[LDA] ordered BeZnS1.5Se0.5 (P3m1) (remark: doubtful: it includes the strain energy of another functional's geometry): heat of formation = -0.9 eV atom⁻¹
[PBE] Co2Ag (I4/mcm) (remark: doubtful: it includes the strain energy of another functional's geometry): heat of formation = 0.8 eV atom⁻¹
[PBE] 2H-CuGaO2 (P63/mmc): crystallographic density Dx = 6.000 g cm⁻³, avg. NN distance rNN = 1.910 angstrom, unit-cell edge length a = 3.022 angstrom, unit-cell edge length c = 11.57 angstrom, shortest interatomic distance involving Cu = 1.873 angstrom; vs experimental value: CuGaO2 (R-3m): density 6.034 g/cm³ (X-ray)
[GFN1-xTB (tight binding)] SnSi5C6 (P3m1), -1% uniaxial strain along [0001]: E_strained − E_unstrained = 1.422 meV/atom, uniaxial stress (+ tensile, − compressive) = -3.994 GPa